Calculated properties

* O vacancy with added NH near the interface of Al2SiO5 on GaN(0001), 0.8 Å into the amorphous Al2SiO5 from interface 1, the Ga face, (0001), of GaN against Al2SiO5: r2SCAN meta-GGA (remark: one site in one model; a lower structure may be missing; not checked against measurements) passivation reaction energy (negative if exothermic) exchanging atoms with N2 molecules and H2 molecules (Fermi level at mid-gap of GaN) -0.78 eV, passivation reaction energy (negative if exothermic) from NH3, releasing H2 (Fermi level at mid-gap of GaN) 0.21 eV